Computed values

crystal & system & method & remark & result \\
\hline
Ru(0001) with no preadsorbed species & band of the umbrella of CH3 bonded to N (2 modes per cell) at the reacting site before the step SiMe3* → SiMe2* + Me* (earlier: SiMe3(NMe2) dissociates at its bond to NMe2), lateral cell size 1.0 nm² & r2SCAN+rVV10 & such values missed their lab check in r2SCAN+rVV10 & harmonic wavenumber of the band's lowest mode 1423 cm-1; harmonic wavenumber of the band's highest mode 1454 cm-1 \\
Ge(111), with one H on each top Ge atom & band of the antisymmetric deformation of CH3 bonded to Si (6 modes per cell) at the reacting site after the step Ge-H* + SiMe3(NMe2) → Ge-SiMe3* + HNMe2, 1.2 nm² cell & r2SCAN+rVV10 & the product may have lower forms & harmonic wavenumber of the band's lowest mode 1430 cm-1; harmonic wavenumber of the band's highest mode 1451 cm-1 \\
AlN(0001), with NH2 on three in four of the top Al atoms and NH3 on the rest & band of the wag of NH2 bonded to Al (mixed with the torsion of NH2 bonded to Al; the 3rd highest in wavenumber of 4 such; 3 modes per cell), 1.0 nm² cell & r2SCAN+rVV10 & the slab has an unscreened polarization field & harmonic wavenumber of the band's lowest mode 603 cm-1; harmonic wavenumber of the band's highest mode 630 cm-1 \\
hydroxyl-terminated α-Al$_{2}$O$_{3}$(0001) (15.3 μ-OH/nm²) & band of the O-H stretch of OH bonded to Hf (3 modes per cell) at the reacting site before the step O-H* + O-Hf(OH)3* → (O)2Hf(OH)2* + H2O (earlier: HfCl4 binds at O-H and loses Cl as HCl, then H2O replaces the grafted group's Cl with OH, releasing HCl (three times)), lateral cell size 1.4 nm² & r2SCAN+rVV10 & such values missed their lab check in r2SCAN+rVV10 & harmonic wavenumber of the band's lowest mode 3843 cm-1; harmonic wavenumber of the band's highest mode 3866 cm-1; harmonic wavenumber (as seen by a field normal to the surface) 3858 cm-1; harmonic wavenumber (as seen by a field parallel to the surface) 3849 cm-1 \\
α-cristobalite SiO$_{2}$(101) with OSi(CH3)3 and OH surface densities of 2.4 and 2.4 nm⁻², respectively & band of the antisymmetric C-H stretch of CH3 bonded to Si (4 modes per cell) at the reacting site before the step O-H* + SiMe3(NMe2) → O-SiMe3* + HNMe2, lateral cell size 1.6 nm² & r2SCAN+rVV10 & such values missed their lab check in r2SCAN+rVV10; one of several forms of this termination & harmonic wavenumber of the band's lowest mode 3079 cm-1; harmonic wavenumber of the band's highest mode 3121 cm-1; harmonic wavenumber (as seen by a field normal to the surface) 3086 cm-1; harmonic wavenumber (as seen by a field parallel to the surface) 3112 cm-1 \\
Ir(111) with no preadsorbed species & band of the antisymmetric deformation of CH3 bonded to N (the higher in wavenumber of 2 such; 2 modes per cell) at the reacting site before the step SiMe3* → SiMe2* + Me* (earlier: SiMe3(NMe2) dissociates at its bond to NMe2), lateral cell size 1.0 nm² & r2SCAN+rVV10 & such values missed their lab check in r2SCAN+rVV10 & harmonic wavenumber of the band's lowest mode 1453 cm-1; harmonic wavenumber of the band's highest mode 1470 cm-1 \\
NH$_{2}$/NH-terminated β-Si$_{3}$N$_{4}$(0001) (6.0 NH$_{2}$ nm⁻², 6.0 NH nm⁻²) & band of the Si-N stretch of NH2 bonded to Si (mixed with the motion of the slab's own bonds; 4 modes per cell) at the reacting site before the step N-H* + SiMe3(NMe2) → N-SiMe2(NMe2)* + CH4, lateral cell size 1.5 nm² & r2SCAN+rVV10 & such values missed their lab check in r2SCAN+rVV10 & harmonic wavenumber of the band's lowest mode 833 cm-1; harmonic wavenumber of the band's highest mode 844 cm-1; harmonic wavenumber (as seen by a field normal to the surface) 844 cm-1; harmonic wavenumber (as seen by a field parallel to the surface) 835 cm-1 \\
otherwise H-saturated Si(110) surface & band of the bend of SiH bonded to three Si (6 modes per cell) beside the reacting site before the step SiHCl3(g) → SiHCl2* + Cl* (at two bonded surface atoms (bare Si and bare Si)), lateral cell size 1.3 nm² & r2SCAN+rVV10 & - & harmonic wavenumber of the band's lowest mode 612 cm-1; harmonic wavenumber of the band's highest mode 641 cm-1 \\
bare Mo(110) & band of the antisymmetric deformation of CH3 bonded to N (the higher in wavenumber of 2 such; 2 modes per cell) at the reacting site after the step SiMe3(NMe2) → SiMe3* + NMe2*, 1.1 nm² cell & r2SCAN+rVV10 & such values missed their lab check in r2SCAN+rVV10; the product may have lower forms & harmonic wavenumber of the band's lowest mode 1466 cm-1; harmonic wavenumber of the band's highest mode 1480 cm-1 \\